Calculated properties

Task: estimate the GGA-PBE result for beta-cobalt metal.
Answer: net magnetic moment μ 1.67 μB/atom
Experiment gives it a saturation moment per atom of 1.7 μB (fcc, bulk phase value).

Q: What does GGA-PBEsol give for Co2OTe [P3m1] (+2.4% uniaxial strain along [11-20])?
A: The net magnetic moment μ is 0.65 μB/atom.

Task: estimate the GGA-PBEsol result for HfFe6Ge6 [P6/mmm].
Answer: net magnetic moment μ 0.81 μB/atom

Task: estimate the GGA-PBE result for CrMn3O8 [C2/m] (-1.6% uniaxial strain along [001]).
Answer: net magnetic moment μ 0.09 μB/atom

Q: What does r2SCAN+rVV10 give for InCrBr3 [P21/c]?
A: The net magnetic moment μ is 0.80 μB/atom.

Q: What does WC give for LaVO2S [P4/mmm] (remark: not the ground state)?
A: The net magnetic moment μ is 0.30 μB/atom.

Q: What does PBE+U give for K2EuIn7 [Cmcm]?
A: The net magnetic moment μ is 0.00 μB/atom.

Q: What does TPSS give for Mn4H5 [P-42m]?
A: The net magnetic moment μ is 1.37 μB/atom.

Task: estimate the GGA-PBE result for TaCr2CN2 [Amm2].
Answer: net magnetic moment μ 0.10 μB/atom

Task: estimate the rev-vdW-DF2 result for Ge2Fe2O5 [P-3m1].
Answer: net magnetic moment μ 0.78 μB/atom

Q: What does GGA-PBE give for Li2ErIn [Fm-3m]?
A: The net magnetic moment μ is 0.65 μB/atom.

Q: What does GGA-PBE give for PrY [R-3m] (remark: not the ground state)?
A: The net magnetic moment μ is 1.32 μB/atom.

Task: estimate the GGA-PBEsol result for spinel nickel orthogermanate (spins alternating (001) planes).
Answer: net magnetic moment μ 0.00 μB/atom

Q: What does GGA-PBE give for MnFeCo3Pt3 [Pmmm]?
A: The net magnetic moment μ is 1.27 μB/atom.

Task: estimate the PBE+U result for Gd3IrNi [C2/m].
Answer: net magnetic moment μ 4.44 μB/atom

Task: estimate the GGA-PBEsol result for Fe3Ni3O8 [Imm2] (+0.8% uniaxial strain along [001]) (remark: doubtful).
Answer: net magnetic moment μ 0.43 μB/atom